- bare (101̄0) face of AlN, surface N atom (bonded to 3 Al, and to Zn of the adsorbate; level with the adsorbate-free surface's top heavy atom) beside the adsorbed product of the step ZnEt2 → ZnEt* + Et*, θ = 1.08 nm⁻²: r2SCAN ΔSCF on r2SCAN+rVV10 geometries (remark: its lab check passed, but had no case like this; the product may have lower forms) core-level N 1s binding energy (from the vacuum level of the adsorbate-free surface, calibrated to one measured line) 401.12 eV, core-level N 1s binding-energy shift (relative to the substrate's own line) 0.02 eV, initial-state part of the N 1s shift (relative to the substrate's own line) 0.05 eV, final-state (screening) part of the N 1s shift (relative to the substrate's own line) -0.03 eV
- a-Ga-Zn-O (cation ratio Ga:Zn = 1:5), O atom (neighbours Zn at 1.94 Å (which has 4 O), Zn at 1.97 Å (4 O), Zn at 1.98 Å (4 O), Zn at 2.05 Å (3 O); 2.85 Å from the defect) at an O vacancy (charge 0; the missing O was bonded to 4 Zn; nearest metals Zn at 1.3 Å, Zn at 1.7 Å, Zn at 1.8 Å, Zn at 2.9 Å and Zn at 3.5 Å): LAK on r2SCAN geometries (remark: such values missed their lab check; a learned potential made the glass) quadrupole coupling C_Q of ¹⁷O 1.99 MHz, field-gradient asymmetry η 0.46
- diamond-cubic Ge (space group Fd-3m), C on Ge's site next to a vacancy of Ge, at the measured lattice, charge -3, spin 1/2, about Cs symmetry, nucleus: Ge with 3 Ge at 2.50 to 2.51 Å, 4.12 Å from the atom with the most spin, mean of 2 alike: r2SCAN on HSE06 geometries (remark: the isotropic part lacks core polarization) isotropic ⁷³Ge hyperfine coupling a -9.84 MHz, axial ⁷³Ge hyperfine coupling b (A∥ = a + 2b) -0.45 MHz
- elementary step IrH(PF₃)₄* → Ir(PF₃)₄* + H* on CO-covered Ir(111) with 5.6 preadsorbed CO per nm², slab area 1.61 × 10⁻¹⁴ cm² per cell: harmonic transition-state theory on r2SCAN+rVV10//rev-vdW-DF2 (remark: the same calculation in rev-vdW-DF2 missed its lab check on clean surfaces' barriers; an adsorbed state may be short-lived; the barrier may be too high, as the path starts above the reactants' lowest state; may be too fast, as any rise to the separated fragments isn't counted) log10 of the forward rate constant in s⁻¹ (200 °C) 4.4, log10 of the forward rate constant in s⁻¹ (300 °C) 5.8, log10 of the forward rate constant in s⁻¹ (400 °C) 6.8
- amorphous oxide with a metal composition of In:Ga:Zn = 1:2:1, 36 Ga atoms, defect-free, melt-quenched sample 7: r²SCAN (remark: not checked against measurements; a learned potential made the glass) mean initial-state Ga 1s binding-energy shift (of the 20 bonded to 4 O, relative to the mean of all) 0.00 eV, mean initial-state Ga 1s binding-energy shift (of the 16 bonded to 5 O, relative to the mean of all) 0.01 eV
- baddeleyite (zirconium dioxide), Cl_O-F_O pair, charge 0, on the O site with 3 Zr at 2.05 to 2.16 Å, atom: F with 3 Zr at 2.16 to 2.32 Å, 5 O at 2.51 to 2.74 Å and 1 Cl at 2.59 Å, part of the defect: HSE06 ΔSCF on r2SCAN geometries (remark: such values missed their lab check, which had only other elements) core-level F 1s binding-energy shift (relative to F on O's site at charge +1) -0.69 eV
- amorphous-state ZrF₄, reaction Zr(OCH3)* + F* + CH3OH(g) → Zr(OCH3)2* + HF(g) at a top Zr atom (originally bonded to 6 F), periodic surface cell, 1.39 nm² in area: ωB97M-V//r2SCAN+rVV10 (remark: not checked against measurements; one site of one small amorphous model) reaction energy of the ligand's uptake 0.22 eV
- a-Ga-Zn-O (cation ratio Ga:Zn = 1:2), O atom (bonded to 2 Ga and 1 Zn; to 2 Ga and 2 Zn without the defect; 2.97 Å from the defect) at an O vacancy holding one H (charge -1; as H on metal; the missing O was bonded to 1 Ga and 3 Zn; nearest metals Ga at 1.7 Å, Zn at 1.9 Å, Zn at 2.1 Å, Zn at 2.3 Å and Ga at 3.5 Å): HSE06 on r2SCAN geometries (remark: such values missed their lab check; a learned potential made the glass; metals trap two of the electrons, and in HSE06 such forms are almost never as stable as charge +1) quadrupole coupling C_Q of ¹⁷O 4.03 MHz
- niobium trialuminide (NbAl₃) (space group I4/mmm), D0₂₂ structure, uniaxial strain (not stress) normal to (001), lateral lattice constrained: RPBE (remark: past the first instability in r2SCAN) true tensile stress (at 18% tensile strain) 26.5 GPa, true tensile stress (at 21% tensile strain) 27.5 GPa, true tensile stress (at 24% tensile strain) 27.8 GPa, true tensile stress (at 27% tensile strain) 27.4 GPa, true tensile stress (at 30% tensile strain) 26.7 GPa
- O interstitial near the amorphous Al₂O₃/amorphous InGa₃Zn₂O₈ interface, within amorphous InGa₃Zn₂O₈, 6.9 Å off interface 2, attached to 2 O in charge state q = +2, to 1 Ga and 2 In in charge state q = -2: HSE (remark: one site in one model) net spin moment (charge state +2) 0.00 μB, length of the O atom's shortest bond, to O (charge state +2) 1.390 Å, intrinsic atomic orbital (IAO) charge of the O atom (charge state +2) -0.01 e
- bare monoclinic HfO2(-111), band of the Hf-O stretch of O bonded to Hf and Mo (mixed with the Mo-Cl stretch of Cl bonded to Mo; one mode per cell) at the reacting site after the step MoCl5 → MoCl4* + Cl*, 1.3 nm² cell: r2SCAN+rVV10 (remark: the product may have lower forms) mean length of the stretching bonds 2.212 Å, Cartesian force constant between the bond's two atoms (along the bond) 2.5 eV/Å², share of the named motion in the band 70 %
- bulk BP (F-43m) in which Mg substitutes for 6.25% of the B (N_Mg = 2.7×10²¹ cm⁻³), neutral dopants in a periodic supercell, undoped r2SCAN lattice parameters, without SOC: TASK on r2SCAN geometries (remark: the same calculation in HSE06 missed its lab check) computed change in the band gap (undoped host with as many holes in jellium) 0.040 eV, optical effective mass (undoped host with as many holes in jellium) 0.404 m_e, unscreened plasma energy (undoped host with as many holes in jellium) 3.02 eV
- bixbyite indium(III) oxide, Ga_In-Oᵢ pair, charge +1, C1 symmetry, local vibrational mode: the only one, mainly a stretch of O-O: HSE06 at r2SCAN's lattice (remark: its lab check passed, but had no case like this) harmonic wavenumber 1262 cm-1
- perovskite BaTiO₃ with 1 Ba replaced by Ca and 1 Ti by Zr in a supercell of 8 formula units, single SQS cell clamped at its stress-free shape and volume, R3m space group, pseudocubic setting with a ≤ b ≤ c, one domain, T = 0 K: DFT-LDA (remark: the same calculation in r2SCAN+rVV10 missed its lab check; the cell is polar, so this may be a frozen ferroelectric's response) mean static permittivity 74.0, static permittivity along a 74.0, static permittivity along b 74.0, static permittivity along c 74.0
- a-Ga-Zn-O (cation ratio Ga:Zn = 1:1), O atom (bonded to 2 Ga and 2 Zn; 3.57 Å from the defect) at an O vacancy holding two H (charge +2; as one H on metal and a hydroxyl; the missing O was bonded to 2 Ga and 1 Zn; nearest metals Ga at 1.5 Å, Zn at 2.4 Å, Ga at 2.5 Å, Zn at 3.1 Å and Zn at 3.3 Å): HSE06 on r2SCAN geometries (remark: such values missed their lab check; a learned potential made the glass) quadrupole coupling C_Q of ¹⁷O 2.53 MHz
- [Cu(iPr-amd)]2-then-H₂O₂ thermal ALD process for Cu on Cu(111), doses: 10 Pa for 2 s then 100 Pa for 10 s, with 5 s purges, iPr-amd: N,N'-diisopropylacetamidinate: a mean-field microkinetic model on optB88-vdW//rev-vdW-DF2 (worse than guessing on published processes) (remark: this model missed its lab check; the precursor already loosens a ligand as it lands; the model has no sink for the precursor's carbon, so any that stays limits growth; saturation is unsure, as dense layers rebuild the surface; no growth of Cu, with solid C favoured; that may be false, as this functional puts deposition too far uphill) net Cu growth per cycle (100 °C) 0.00 atoms/nm²